## SrTi4(AsO4)6 in R-3
r2SCAN results
phonon free energy Fph(50 K): 76 meV/atom
phonon free energy Fph(100 K): 75 meV/atom
phonon free energy Fph(200 K): 65 meV/atom
phonon free energy Fph(298 K): 49 meV/atom
phonon free energy Fph(600 K): -34 meV/atom
phonon free energy Fph(1000 K): -198 meV/atom

## Mn3AlC in Pm-3m
r2SCAN results
square root of the per-axis mean-square displacement (MSD) of Mn at 0 K: 0.043 Å
square root of the per-axis mean-square displacement (MSD) of Al at 0 K: 0.053 Å
square root of the per-axis mean-square displacement (MSD) of C at 0 K: 0.052 Å

## Zn2TeSe in P-4m2
HSE06 with spin–orbit coupling results
undoped electrical conductivity over relaxation time along the a axis at 900 K: 6.5e-05 ×10¹⁸ per Ω m s
ratio of c-axis electrical conductivity to relaxation time at 900 K without doping: 6.4e-05 ×10¹⁸ per Ω m s

## W2MoTe2Se4 in P3m1
r2SCAN+rVV10 results
remark: has imaginary modes; without LO-TO splitting
highest Γ-point phonon frequency: 347 cm^-1

## Ba2YInS5 in Cmc21
r2SCAN+rVV10 results
phonon free energy Fph(50 K): 31 meV/atom
phonon free energy Fph(100 K): 27 meV/atom
phonon free energy Fph(200 K): 7 meV/atom
phonon free energy Fph(298 K): -23 meV/atom
phonon free energy Fph(600 K): -160 meV/atom
phonon free energy Fph(1000 K): -400 meV/atom

## SrIr2B2 in Fddd
HSE06 with spin–orbit coupling results
undoped electrical conductivity over relaxation time along the a axis at 300 K: 85 ×10¹⁸ per Ω m s
undoped electrical conductivity over relaxation time along the a axis at 600 K: 87 ×10¹⁸ per Ω m s
undoped electrical conductivity over relaxation time along the a axis at 900 K: 91 ×10¹⁸ per Ω m s
undoped electrical conductivity over relaxation time along the b axis at 300 K: 140 ×10¹⁸ per Ω m s
undoped electrical conductivity over relaxation time along the b axis at 600 K: 140 ×10¹⁸ per Ω m s
undoped electrical conductivity over relaxation time along the b axis at 900 K: 140 ×10¹⁸ per Ω m s

## ZrTeSeS in P21/m, at a temperature of 300 K
r2SCAN+rVV10 results
median group velocity of heat-carrying phonons along the direction of lowest thermal conductivity: 1.5 km s⁻¹
median lifetime of heat-carrying phonons along the direction of lowest thermal conductivity: 78 ps

## Ca3Ga2P4 in Pnnm
r2SCAN results
Fröhlich coupling constant α for electrons: 0.789
e⁻ polaron binding energy: 29 meV
electron polaron mass: 0.43 m_e
hole Fröhlich parameter αh: 0.710
polaronic binding energy of a hole: 26 meV
polaron-renormalized hole effective mass: 0.46 m_e